crystal & space group & system & method & result \\
\hline
Sc$_3$Se$_4$ & #12 & - & r²SCAN & λ 0.27; percentage of the electron-phonon coupling constant λ from the three lowest branches 12 %; T$_c$ 0.00 K; anisotropic T$_c$ 0.10 K; renormalized Sommerfeld coefficient γ$_0$(1 + λ$_{ep}$) 7.2 mJ/(K² mol of formula units); density of states at the Fermi level for both spins 0.35 per eV per atom \\
Pb3GeO5 & P21 & electrons & HSE06 with spin–orbit coupling & thermopower S with 1e+18 carriers/cm³ at 900 K -629 μV K⁻¹; thermopower S with 1e+19 carriers/cm³ at 900 K -431 μV K⁻¹; thermopower S with 1e+20 carriers/cm³ at 900 K -240 μV K⁻¹; thermopower S with 1e+21 carriers/cm³ at 900 K -90 μV K⁻¹ \\